Compound	Symmetry	System	experiment	Functional	Result
Pb$_{3}$Te$_{2}$Br$_{2}$	C2/m	+1.5% biaxial strain in the (001) plane, other dimensions held	-	DFT-PBEsol	computed minimum vertical band gap 0.959 eV
PbH$_{4}$	I-43m	-	-	GLLB-SC	computed minimum vertical band gap 7.852 eV
C$_{9}$H$_{5}$N	P-1	-1.5% biaxial strain in the (001) plane	-	HSE06+D3(BJ)	computed minimum vertical band gap 3.914 eV
SnMgSi$_{2}$O$_{6}$	R-3	-	-	DFT-HSE06	computed minimum vertical band gap 3.815 eV
BiZnMgSbN$_{4}$	Pc	+2% biaxial strain in the (001) plane, other dimensions held	-	DSH	computed minimum vertical band gap 2.358 eV; median energy of optical excitations 5.399 eV
niobium oxide dichloride	C2/m	-	-	DFT (LDA)	computed minimum vertical band gap 0.658 eV
Al$_{3}$In$_{2}$NP$_{4}$	R3m	on the lattice of Ga2Al3NP4	-	evGW0@r²SCAN	computed minimum vertical band gap 0.771 eV
ZnPb$_{5}$Se$_{5}$Te	P3	-	-	DFT-HSE06	computed minimum vertical band gap 1.580 eV
C7H4BrNS	P21	P = 4.5 GPa	-	GW (G₀W₀@PBEsol)	computed minimum vertical band gap 3.625 eV
PdSrCl$_{6}$	R-3m	-	-	r²SCAN0	computed minimum vertical band gap 2.817 eV
CdKGeO$_{3}$F	P-6m2	on the lattice of KSrGeO3F	-	vdW-DF	computed minimum vertical band gap 0.725 eV
Zn2SiO4-V	Imma	-	Zn2SiO4 (willemite, R-3): band gap = 5.4 eV	GLLB-SC	computed minimum vertical band gap 4.403 eV